Computed values

Rb6HgSe4 (P63mc) by r2SCAN, static, by perturbation theory => powder's static d 2.17 pm/V, static d for like polarisations in the best direction 5.30 pm/V
K$_2$BaMgAs$_2$ (#26) by r2SCAN meta-GGA => formation energy -0.89 eV per atom
Ti2Nb2CN3 (R-3m) by r2SCAN meta-GGA => volume 10.3 Å³ per atom
NaPaKr$_2$Cl$_6$ (#164) by r2SCAN+rVV10 => volume 33.0 Å³ per atom